DFT results

Calculations on monoclinic NaInGe2O6 in C2/c, #15 with DFT (r2SCAN) yield an energy above hull of 66 meV/atom, a cohesive energy of 4.67 eV/atom and a density of 5.06 g/cm³.
With GW (G0W0@r²SCAN), we obtain for hexagonal SiP2O7 in P63/m, #176 a computed band gap of 10.07 eV.
With DFT (r2SCAN), we obtain for orthorhombic ScMg5In2 in Amm2, #38 a states at the Fermi level of 0.42 per eV per atom.
With r²SCAN+rVV10, we obtain for Rb4TlCl5 in I4/m a band centre from the valence band top (filled shells, Cl 3p) of -1.43 eV.
With DFT (r2SCAN), we obtain for Au7Zn3Ga in C2/m a mean Bader basin volume (Au) of 20.8 Å³, a mean Bader basin volume (Zn) of 11.4 Å³ and a mean Bader basin volume (Ga) of 13.1 Å³.
Calculations on tetragonal La3RuTe2 in I4/mmm, #139 with r²SCAN+rVV10 yield an interband ε2 (0.5 eV) of 8.6, an interband ε2 (0.75 eV) of 14, an interband ε2 (1 eV) of 6.2, an interband ε2 (1.25 eV) of 4.4, an interband ε2 (1.5 eV) of 3.8 and an interband ε2 (2 eV) of 4.4.
Calculations on triclinic C13H13N5O6 in P-1, #2 with r²SCAN+rVV10 yield an energy above hull of 370 meV/atom, a cohesive energy of 4.84 eV/atom and a density of 1.60 g/cm³.
With r²SCAN+rVV10, we obtain for triclinic C18H13Cl2NO2 in P-1, #2 a distance to the next valence band of 0.03 eV.
With r²SCAN+rVV10, we obtain for CrSI in Pmmn a quadrupole coupling size (S) of 3.12 MHz, a highest NQR line (S) of 1.65 MHz, a field gradient Vzz (I) of -33.4 ×10²¹ V/m², a field gradient's asymmetry (I) of 0.01, a quadrupole coupling size (I) of 556 MHz and a highest NQR line (I) of 167 MHz.
With r²SCAN+rVV10 shifted to the HSE06 gap, we obtain for triclinic C17H14O7 in P-1, #2 a refractive index at 589 nm (at 45° from c) of 1.52, a refractive index at 589 nm (nearly perpendicular to the ac plane) of 2.06 and a refractive index at 589 nm (at 31° from a) of 2.52.
Calculations on tetragonal Sc4Cu3Ga16 in P4/mmm, #123 with DFT (r2SCAN) yield a formation energy of -0.35 eV/atom.
Calculations on orthorhombic La2Cu3In in Fmmm, #69 with DFT (r2SCAN) yield an interband ε2 (0.5 eV) of 102, an interband ε2 (0.75 eV) of 59, an interband ε2 (1 eV) of 36, an interband ε2 (1.25 eV) of 25, an interband ε2 (1.5 eV) of 20 and an interband ε2 (2 eV) of 8.8.
Calculations on monoclinic Nd2AuP2O in C2/m, #12 with DFT (r2SCAN) yield an elastic constant (C44) of 31.1 GPa, an elastic constant (C55) of 29.4 GPa, an elastic constant (C66) of 24.5 GPa, an elastic constant (C15) of -13.4 GPa, an elastic constant (C25) of 4.4 GPa and an elastic constant (C35) of 1.3 GPa.
Calculations on hexagonal Cr5Ge3C in P63/mcm, #193 with DFT (r2SCAN) yield a resistivity times mean free path along worst axis of 28.9 ×10⁻¹⁶ Ω m² and a spin polarisation of current of 45 %.
Calculations on tetragonal Nb5CrRu10B4 in P4/m, #83 with DFT (r2SCAN) yield a mean Bader basin volume (Nb) of 12.7 Å³, a mean Bader basin volume (Cr) of 10.1 Å³, a mean Bader basin volume (Ru) of 15.8 Å³ and a mean Bader basin volume (B) of 7.2 Å³.
With r²SCAN+U, we obtain for monoclinic Cs3Rb3ZnCoO5 in Cm, #8 a computed band gap of 1.83 eV.
With DFT (r2SCAN), we obtain for trigonal SrCaCu2Ga2 in P-3m1, #164 a resistivity times mean free path along worst axis of 22.1 ×10⁻¹⁶ Ω m².
With DFT (r2SCAN), we obtain for trigonal RaInIO6 in P312, #149 an energy above hull of 0.0 meV/atom, a cohesive energy of 3.96 eV/atom, a density of 6.19 g/cm³ and a formation energy with spin-orbit coupling of -1.483 eV/atom.
Calculations on FrAs4O6I in P6/mmm with r²SCAN+rVV10 yield an electrons per atom (filled shells, As 4s) of 1.4, a band centre from the valence band top (filled shells, As 4s) of -7.92 eV, an electrons per atom (filled shells, As 4p) of 1.8, a band centre from the valence band top (filled shells, As 4p) of -4.89 eV, an electrons per atom (filled shells, O 2p) of 4.8 and a band centre from the valence band top (filled shells, O 2p) of -4.28 eV.
Calculations on monoclinic CH6N2 in P21/c, #14 with r²SCAN+rVV10 shifted to the HSE06 gap yield a refractive index at long wavelengths of 1.57, an electronic permittivity of 2.45, a refractive index at 589 nm of 1.58, a birefringence at long wavelengths of 0.018, a birefringence at 589 nm of 0.019 and a Abbe number of 63.
With DFT (r2SCAN), we obtain for tetragonal YZnGa2Al in I-4m2, #119 a nearest neighbours (Ga–Ga) of 2.41 Å, a nearest neighbours (Ga–Al) of 2.55 Å, a nearest neighbours (Zn–Ga) of 2.55 Å and a nearest neighbours (Y–Ga) of 3.15 Å.
Calculations on tetragonal LaNi4Al8 in I4/mmm, #139 with DFT (r2SCAN) yield an interband ε2 (3 eV) of 17 and an interband ε2 (5 eV) of 11.
Calculations on Ca2Au3ZnGe4 in P-4m2 with DFT (r2SCAN) yield a volume of 20.0 Å³/atom.
With r²SCAN+U, we obtain for trigonal Mn2AlO6 in P-31m, #162 a plasma frequency of 1.26 eV, a rms Fermi velocity of 0.88 ×10⁵ m/s, a resistivity times mean free path of 28.8 ×10⁻¹⁶ Ω m², a lowest plasma frequency of 1.10 eV, a highest plasma frequency of 1.54 eV and a resistivity times mean free path along best axis of 20.0 ×10⁻¹⁶ Ω m².